Calculated properties

crystal	method	result
cadmium telluride/CdSe0.4375Te0.5625, (001) orientation, at the in-plane lattice constant of CdTe	HSE06 with spin–orbit coupling	conduction-band edge of CdSe0.4375Te0.5625 above that of CdTe -0.339 eV; valence-band edge of CdTe above that of CdSe0.4375Te0.5625 0.132 eV; calculated bandgap of CdTe 1.27 eV; calculated bandgap of CdSe0.4375Te0.5625 1.06 eV
Al0.6875Ga0.3125P/Al0.4375Ga0.5625P, (110) orientation, at the in-plane lattice constant of GaP	HSE06 with spin–orbit coupling	conduction-band edge of Al0.4375Ga0.5625P above that of Al0.6875Ga0.3125P 0.148 eV; valence-band edge of Al0.6875Ga0.3125P above that of Al0.4375Ga0.5625P -0.141 eV; calculated bandgap of Al0.6875Ga0.3125P 2.19 eV; calculated bandgap of Al0.4375Ga0.5625P 2.20 eV
In0.25Al0.1875Ga0.5625As/Al0.375Ga0.625As0.75Sb0.25, (001) orientation, at the in-plane lattice constant of GaAs	HSE06 with spin–orbit coupling	conduction-band edge of Al0.375Ga0.625As0.75Sb0.25 above that of In0.25Al0.1875Ga0.5625As 0.374 eV; valence-band edge of In0.25Al0.1875Ga0.5625As above that of Al0.375Ga0.625As0.75Sb0.25 -0.226 eV; calculated bandgap of In0.25Al0.1875Ga0.5625As 1.26 eV; calculated bandgap of Al0.375Ga0.625As0.75Sb0.25 1.41 eV
InAs0.1875P0.8125/In0.875Ga0.125As0.875P0.125, (001) orientation, at the in-plane lattice constant of InP	HSE06 with spin–orbit coupling	conduction-band edge of In0.875Ga0.125As0.875P0.125 above that of InAs0.1875P0.8125 -0.317 eV; valence-band edge of InAs0.1875P0.8125 above that of In0.875Ga0.125As0.875P0.125 -0.364 eV; calculated bandgap of InAs0.1875P0.8125 1.17 eV; calculated bandgap of In0.875Ga0.125As0.875P0.125 0.485 eV